According to r2SCAN+rVV10, the etch step (*GeH)(*Si)2Si(OH) + HCl(g) → (*GeH)(*Si)SiCl(OH) + *SiH (HCl breaking the Si-Si back bond) on Si0.5Ge0.5(100), with OH on each dimer's Si and H on its Ge, on alternate sides of the row (at a site where one Si atom starts bonded to O at 1.66, Si at 2.35, Si at 2.37, Ge at 2.47 Å, 1.22 nm² cell) (remark: one random arrangement of the alloy) has a ZPE correction to Ea (from the adsorbed state) of -0.08 eV, a difference in zero-point vibrational energy between the transition state and the separated reactants of -0.02 eV, a zero-point energy contribution to the adsorption energy prior to reaction of 0.06 eV and a zero-point contribution to the reaction energy, referenced to the separated reactants and taken to the product of 0.07 eV. According to PBEsol, a large single-layer 2D island on the (0001) terrace of titanium (Ti) [P6_3/mmc] (unreconstructed, Wulff shape at 0 K from the close-packed steps (A and B in turn) and the open step along [1-100]) (remark: the same calculation in r2SCAN+rVV10 missed its lab check) has a greatest island width divided by narrowest island width of 1.15, a perimeter fraction of close-packed steps (alternating A/B) of 100 % and a fraction of the island perimeter made up of open steps along [1-100] of 0.0 %. At the r2SCAN level, V migration by the vacancy mechanism in MoP [P-6m2] (on Mo's site, paired with a vacancy of Mo) shows a Bader charge of V in the lowest-energy configuration of 1.16 e, a μ(V) in the lowest-energy state of 0 Bohr magnetons, a ground-state relaxation volume of -5.0 Å³ and a closest V-P contact in the lowest-energy structure of 2.41 angstrom. At the rev-vdW-DF2 level, the reaction Mo((CH3)3CN)2Cl2* → Mo(CH3C(CH2)(CH3)N)((CH3)3CN)Cl2* + H* on Mo(110) precovered with 11.4 H per nm² (1.75 nm² cell) shows a length of the breaking C-H bond in the transition state of 1.57 angstrom, a magnitude of the TS imaginary frequency with the slab atoms held fixed of 947 cm⁻¹, a net QTAIM charge on the adsorbate in the transition state of -1.80 e and a zero-point energy correction to the forward activation energy of -0.17 eV. At the PBEsol + harmonic transition-state theory on rescaled r2SCAN geometries and vibrations level, Cl_i migration in Ni2Al3 [P-3m1] (in the fastest direction, within the (001) plane, under 1 bar of Cl2, as if the solution stayed dilute and no compound formed) (remark: not checked against measurements; the lowest interstitial has a host atom off its site, which may take a high barrier to reach; in the undisturbed crystal it would dissolve less, bind to vacancies much more strongly and perhaps move faster; one hop wasn't confirmed by a DFT saddle, so a barrier may be higher; reaching this path from the most stable site may cost more) shows a log10 permeability in atoms/(m·s) at 100 °C of -16.9, a log10 permeability in atoms/(m·s) at 400 °C of -1.4 and a log10 permeability in atoms/(m·s) at 800 °C of 5.9. According to r2SCAN, a defect pair of C at the O position and Ga at the Hf position (CO–GaHf) in ordered Hf0.5Zr0.5O2 [Pc] (polar orthorhombic phase, Hf and Zr in alternate (001) planes, charge +3, at a 3-fold site of O, C1 symmetry, local vibrational mode: the 3rd highest of 4) (remark: its lab check passed, but had no case like this; the structure may be metastable in r2SCAN) has a change in harmonic wavenumber when the defect's carbon-12 atom is replaced by carbon-13 of -21.0 cm⁻¹. At the HSE06 ΔSCF on r2SCAN+rVV10 geometries level, a Br atom (bonded to Hf; one of 4 alike) of intact adsorbed HfBr4 on β-Si3N4(0001) surface with 6.0 F and 6.0 NH per nm² (coverage 0.67 per nm²) (remark: not checked against measurements) shows a Br 3d5/2 binding energy minus that of Br bonded to Hf in gaseous HfBr4 of -1.32 eV. At the B3LYP-D4/C-PCM level, the second transition state in the aqueous oxidation of the Si-H bond of Si(OSiH3)2(SiH3)-H (a cluster model of silicon's native oxide) by H2O2 with NH3 (3 further explicit waters, etchant at 1 mol/L, its parts already together, multistep oxidation; at this point: H-O forms, Si-H breaks, O-O breaks and H transfer) shows an interatomic distance r(Si-H) for the bond to the departing group of 1.625 angstrom and an imag. freq. (abs. value) of 652 cm⁻¹. According to binary-encounter-Bethe (BEB) theory on G0W0 levels//ωB97X-D3(BJ), gaseous InClBr (name: bromochloroindium) (remark: not checked against measurements) has a total cross section for ionization by electron impact at 10 eV of 0.101 Å², a total cross section for ionization by electron impact at 12 eV of 0.694 Å², a total cross section for ionization by electron impact at 15 eV of 2.78 Å², a total cross section for ionization by electron impact at 20 eV of 5.76 Å², a total cross section for ionization by electron impact at 30 eV of 9.21 Å² and a total cross section for ionization by electron impact at 50 eV of 11.8 Å². According to r2SCAN+rVV10, antipolar orthorhombic (Pbca) HfO2 with Sc on 6.25% of the cation sites and compensating vacancies on 1.56% of the O sites (clamped to the polar phase's (001) plane at +2% biaxial strain, in its own lowest orientation, one quasi-random Hf30Sc2O63 cell) has a mean qB(Sc) of 2.12 e, a mean qB(Hf) of 2.73 e and a mean qB(O) of -1.37 e. According to r2SCAN, wurtzite-structure CdS (P6₃mc) with an Br concentration of 1.2×10²¹ cm⁻³, i.e. 6.25% of the S replaced (periodic array of neutral dopants, at the undoped r2SCAN+rVV10 lattice, no spin-orbit coupling) (remark: not checked against measurements) has a Fermi energy measured from the bottom of the conduction band in the dopant-free host with as many added electrons and a uniform neutralizing background of 1.357 eV. At the r2SCAN ΔSCF on r2SCAN+rVV10 geometries level, a Si atom (in C4H13N2Si; bonded to H and 2 N, and to O of the surface) of the adsorbed product of the step O-H* + SiH(NMe2)3 → O-SiH(NMe2)2* + HNMe2 on hydroxylated α-Al2O3(0001), with 5.1 terminal OH and 5.1 bridging OH per nm² (coverage 0.73 per nm²) (remark: its lab check passed, but had no case like this; the product may have lower forms) shows a Si 2p3/2 binding energy (referenced to the vacuum level of the adsorbate-free surface, calibrated to one measured line) of 106.57 eV. According to binary-encounter-Bethe (BEB) theory on G0W0 levels//ωB97X-D3(BJ), gaseous LaOBr (name: bromooxolanthanum) (remark: not checked against measurements) has a total cross section for ionization by electron impact at 10 eV of 0.272 Å², a total cross section for ionization by electron impact at 12 eV of 1.88 Å², a total cross section for ionization by electron impact at 15 eV of 4.15 Å², a total cross section for ionization by electron impact at 20 eV of 6.89 Å², a total cross section for ionization by electron impact at 30 eV of 10.2 Å² and a total cross section for ionization by electron impact at 50 eV of 12.6 Å². At the r2SCAN molecular dynamics level, one impact of a neutral 25 eV Xe atom on amorphous SiO2 with 4.1 Si-CH3 per nm² (incident along the normal, aimed at a point 0.1 Å from the highest Si atom, on a line that passes 1.28 Å from H 1.7 Å above the top and 1.40 Å from C 0.8 Å above the top, slab at 0 K) (remark: not checked against measurements; one trajectory, not a mean; a learned potential made the glass) shows a N_broken, slab bonds still broken between remaining atoms after relaxing of 0.00 and a post-relaxation number of new bonds between the remaining slab atoms of 0.00. According to ωB97M-V/SMD//B3LYP-D4, the aqueous cleavage of the Zr-N bond of ZrF3-NH2 (a cluster model of the oxidised surface of a nitride of Zr) by acid hydrolysis with H3O⁺ (3 further explicit waters, etchant at 1 mol/L, hydrolysis) (remark: this method missed its lab check; the metal has fewer neighbors than in many solids, so may react far more easily than its film; the metal may hold too few waters; ωB97M-V's barriers on metals are below measured ones) has a gas-phase electronic contribution to the activation free energy at 25 °C of 41.7 kJ mol⁻¹, an implicit solvation contribution to the free energy barrier at 25 °C of 7.8 kJ mol⁻¹, a ZPE part of the Gibbs barrier (25 °C) of -5.4 kJ mol⁻¹, a thermal enthalpy contribution to the Gibbs free energy of activation at 25 °C of 1.2 kJ mol⁻¹ and an entropic contribution (−TΔS‡) to the Gibbs free energy of activation at 25 °C of -2.9 kJ mol⁻¹. According to r2SCAN+rVV10, the reaction Hf* + 4 F* + Hdmae(g) → Hf vacancy + HfF3(dmae)(g) + HF(g) (dmae = 2-dimethylaminoethoxide) at a top Hf atom (originally bonded to 6 F) on HfF4(100) surface (1.52 nm² cell) (remark: this method missed its lab check on which materials etch) has an energy of the overall reaction per atom removed of 3.29 eV.